Computed values

Q: What does r²SCAN give for rhombohedral AsLa₂Pd₆ [R-3m, rhombohedral]?
A: The resistivity times mean free path along worst axis is 19.5 ×10⁻¹⁶ Ω m².

Task: estimate the r²SCAN result for orthorhombic CaO₄Yb₂ [Pnma, orthorhombic].
Answer: other spins edge below the valence band top 0.49 eV and other spins edge above the conduction band bottom 3.05 eV